First-principles data

Formula & Space group & Theory & Remark & Magnetization M [μB/atom] \\
\hline
tetragonal CsNaHgCl$_4$ & I$\bar{4}$, No. 82 & HSEsol & - & 0.00 \\
U2Hf3Ga3 & P63/mcm & DFT (r2SCAN) & - & 0.00 \\
hexagonal NaLa$_3$Se$_5$ & P6$_3$/mcm, No. 193 & DFT (r2SCAN) & - & 0.00 \\
Rb2MnH5 & P4/mmm & DFT (r2SCAN) & - & 0.00 \\
cubic SrMgRhH$_6$ & F$\bar{4}$3m, No. 216 & DFT (r2SCAN) & - & 0.00 \\
FeCrVO7 & P1 & r²SCAN+U & - & 0.00 \\
La5Mg3 & Cmmm & DFT-PBE & - & 0.00 \\
cubic Mn$_2$TiSn & Fm$\bar{3}$m, No. 225 & r²SCAN+rVV10 & - & 1.26 \\
orthorhombic Bi$_2$I$_3$Cl$_3$ & Fdd2, No. 43 & DFT (LDA) & - & 0.00 \\
rhombohedral Y$_2$PtC & R$\bar{3}$m, No. 166 & DFT (r2SCAN) & - & 0.00 \\
monoclinic Sr$_2$(ClO$_4$)$_4$·5H$_2$O & C2, No. 5 & r²SCAN+rVV10 & - & 0.00 \\
Li4(PO4)F & P21 & DFT (r2SCAN) & - & 0.00 \\
PmMg9Cd6Bi11 & R3m & DFT (r2SCAN) & 4f moments left out & 0.00 \\
CoNiAl6 & Pmc21 & DFT (r2SCAN) & - & 0.00 \\
tetragonal KCuFeF$_6$ & P4/nmm, No. 129 & r²SCAN+U & - & 0.00 \\
orthorhombic YBCS & Immm, No. 71 & DFT (r2SCAN) & - & 0.00 \\
Cu3MoCl6 & P31m & r²SCAN+rVV10 & - & 0.30 \\
monoclinic FeGaAs$_2$O$_8$ & P2/m, No. 10 & r²SCAN+U & - & 0.00 \\
tetragonal TiF$_2$ & P4$_2$/mnm, No. 136 & r²SCAN+U & - & 0.00 \\
tetragonal Hf$_2$GeSb$_3$ & P$\bar{4}$m2, No. 115 & DFT (r2SCAN) & - & 0.00 \\
triclinic CS$_3$Cl$_4$ & P$\bar{1}$, No. 2 & r²SCAN+rVV10 & - & 0.00 \\
NaCo2InSe4 & P-3m1 & r²SCAN+rVV10 & - & 0.00 \\
orthorhombic Li$_2$OH$_3$F$_3$ & Cmc2$_1$, No. 36 & DFT-PBE & - & 0.00 \\
TiMn6Ga2Ge4 & P6/mmm & DFT-PBE & - & 0.85 \\